Computed values

With DFT-r2SCAN, we obtain for SrCd2 (Imma, #74) (r2SCAN structure, axes a < b < c) an areal ballistic conductance for transport normal to the (001) plane of 0.364 ×10¹⁵ S/m², an areal ballistic conductance for transport normal to the (100) plane of 0.377 ×10¹⁵ S/m², an areal ballistic conductance for transport normal to the (010) plane of 0.357 ×10¹⁵ S/m², an areal ballistic conductance for transport normal to the (110) plane of 0.372 ×10¹⁵ S/m², an areal ballistic conductance for transport normal to the (101) plane of 0.381 ×10¹⁵ S/m² and an areal ballistic conductance for transport normal to the (011) plane of 0.364 ×10¹⁵ S/m².

Calculations on aqueous ring-opening hydrolysis of Si(OH)2NH(SiH2NH)3 (a cluster representing silicon nitride) via H3PO4-assisted Si–N cleavage at Si(OH)2-NH (3 further explicit waters, etchant at 1 mol/L, associative path) with ωB97M-V/C-PCM//B3LYP-D4 (remark: this method missed its lab check) yield a relative free energy of the product complex (PC) at 25 °C, with the sum of the isolated reactants set to zero of -6.5 kJ mol⁻¹.

Calculations on polar orthorhombic (Pca21) Hf0.5Zr0.5O2 with Se on 3.12% of the anion sites (stress-free, one quasi-random Hf16Zr16O62Se2 cell) with r²SCAN+rVV10 yield a Born effective charge Z* of Hf (average) of 5.26 e, a Born effective charge Z* of Zr (average) of 5.32 e, a Born effective charge Z* of O (average) of -2.67 e and a Born effective charge Z* of Se (average) of -1.78 e.

Calculations on the gas-phase dissociative ionization e⁻ + MoH2Cl4 → MoH2Cl3⁺ (rearranged) + Cl + 2 e⁻ with ωB97M-V//ωB97X-D3(BJ) (remark: not checked against measurements; the neutral has a lower form) yield a thermodynamic threshold energy at 0 K of 10.16 eV.

Calculations on Si-terminated PtSi(011) slab (axes b < a < c) carrying adsorbed SiCl2 with r²SCAN+rVV10//rev-vdW-DF2 (remark: the same calculation in rev-vdW-DF2 missed its lab check) yield an adsorbate binding energy (negative = attractive) of -2.44 eV and a formation energy E_f with respect to gaseous HCl, SiH4 and H2 of -2.35 eV.

Calculations on gaseous AlH3(OH2) (name: aquatrihydridoaluminium) with binary-encounter-Bethe (BEB) theory on Hartree-Fock orbitals with an ωB97M-V threshold (remark: not checked against measurements) yield a Maxwellian electron-impact ionization rate coefficient at T_e = 2 eV of 2.5e-16 m³/s, a Maxwellian electron-impact ionization rate coefficient at T_e = 3 eV of 2e-15 m³/s, a Maxwellian electron-impact ionization rate coefficient at T_e = 5 eV of 1.2e-14 m³/s and a Maxwellian electron-impact ionization rate coefficient at T_e = 10 eV of 5.6e-14 m³/s.

With DFT-PBEsol, we obtain for a 6-atom Al cluster on θ-TaN(0001), with a full layer of NH in the places of the next N (lowest form found, unreacted with the surface) (remark: the same calculation in r2SCAN+rVV10 missed its lab check; rests on an intact structure that is metastable against reacting with the surface; an idealized termination) an E_frag (4 + 2 atoms, fragments adsorbed) of -0.49 eV.

Calculations on a Si atom (bonded to 1 O at 1.67 Å and 3 C at 1.88 Å; 0.8 Å into the 4H-SiC from the interface at the Si face (0001) of 4H-SiC) in a stack of Al2O3/4H-SiC(0001) with DFT-HSE06 (remark: one small model of the interface) yield a Si IAO charge (ground state) of 1.28 e.